{"compound": "Si dangling bond with three Si back-bonds near the SiO₂/Si₀.₇₅Ge₀.₂₅(001) interface, the Si₀.₇₅Ge₀.₂₅ strained to Si", "system": "0.8 Å into the Si0.75Ge0.25 from interface 2, total charge 0, reaction: Si• + H2 → Si-H + H", "method": "r2SCAN meta-GGA", "remark": "one path at one site in one model; the released atom ends up bonded, not free; an end point may not be fully relaxed; the path dips below its end; the same calculation in HSE06 missed its lab check", "energy of the final state with respect to the neutral dangling bond plus free H₂ [eV]": 0.46}
{"compound": "C DB with three Si nearest neighbours near the interface of SiO₂/4H-SiC, polar faces", "system": "0.8 Å into the 4H-SiC from interface 2, the C face, (000-1), of 4H-SiC against SiO2, total charge 0, reaction: C• + H2 → C-H + H", "method": "r2SCAN meta-GGA", "remark": "one path at one site in one model; the products have a lower arrangement; the same calculation in HSE06 missed its lab check", "energy of the final state with respect to the neutral dangling bond plus free H₂ [eV]": 0.41}
{"compound": "N-Ga3 dangling bond near the polar GaN/SiO₂ interfaces", "system": "1.0 Å into the GaN from interface 2, the N face, (000-1), of GaN against SiO2, total charge 0, reaction: N• + H2 → N-H + H", "method": "LC-ωPBE", "remark": "one path at one site in one model; the products have a lower arrangement; not checked against measurements", "energy of the final state with respect to the neutral dangling bond plus free H₂ [eV]": 0.09}
{"compound": "a Si dangling bond (backed by three O) near the interface of SiO2 on Si(001)", "system": "3.1 Å into the amorphous SiO2 from interface 1, total charge 0, reaction: Si• + H2 → Si-H + H", "method": "r2SCAN meta-GGA", "remark": "one path at one site in one model; an end point may not be fully relaxed; the products have a lower arrangement; the same calculation in HSE06 missed its lab check", "energy of the final state with respect to the neutral dangling bond plus free H₂ [eV]": 0.31}